## Si(100)(2×1) with two H atoms per dimer (one on each Si), etch step (*Si)2SiI2 + HI(g) → (*Si)SiI3 + *SiH (HI breaking the Si-Si back bond; once the site has reacted with 1 HI), in-plane cell area of 1.18 nm²
r²SCAN+rVV10 results
remark: its k-points omit Γ, so the gap may be too wide
vacuum-referenced highest occupied eigenvalue of the slab prior to the step: -5.34 eV
lowest unoccupied level of the slab relative to the vacuum level before reaction: -3.60 eV

## hydroxylated α-phase Al2O3(0001) at 15.3 bridging OH per nm², reaction O-H* + AlHMe2 → O-AlMe2* + H2 (first ligand exchange), simulation cell of area 1.37 nm²
r²SCAN+rVV10 results
position of the slab's highest filled level on the vacuum scale prior to the reaction step: -5.57 eV
slab LUMO energy relative to vacuum before the reaction step: -0.60 eV